DFT results

compound, symmetry, case, theory, result
tetragonal AuTa, P4/nmm, "uniaxially strained by +2.4% along [100], zero transverse strain", PBEsol, "density of states within about 0.2 eV of the Fermi level 0.760 states/eV per atom; mean Fermi velocity 5.166 10⁵ m/s; energy relative to the unstrained cell 8.887 meV/atom; uniaxial stress, positive in tension 6.159 GPa"
cubic ZnRhTi2, Fm-3m, at the lattice parameters of Sc2RhZn, PBEsol, density of states within about 0.2 eV of the Fermi level 1.294 states/eV per atom; mean Fermi velocity 2.138 10⁵ m/s
Ni2Ga, I4/mcm, at 8 GPa, HSE06, density of states within about 0.2 eV of the Fermi level 0.415 states/eV per atom
tetragonal Zr2MgSi, P4/mmm, -, LDA, density of states within about 0.2 eV of the Fermi level 0.822 states/eV per atom; mean Fermi velocity 3.803 10⁵ m/s
orthorhombic CuTa, Cmmm, at the lattice parameters of TaAl, PBEsol, "density of states within about 0.2 eV of the Fermi level 0.896 states/eV per atom; mean Fermi velocity 5.079 10⁵ m/s; Drude plasma energy (mean over directions) 6.676 eV; resistivity times mean free path, ρλ (mean over directions) 6.506 10⁻¹⁶ Ω m²"
ZrPtGe, P-62m, -, r²SCAN, density of states within about 0.2 eV of the Fermi level 0.373 states/eV per atom
tetragonal ZnAu2Ti, P4/mmm, -, HSE06, density of states within about 0.2 eV of the Fermi level 0.606 states/eV per atom; mean Fermi velocity 5.715 10⁵ m/s
tetragonal BaZn2GeSn, I4mm, -, HSE06, density of states within about 0.2 eV of the Fermi level 0.153 states/eV per atom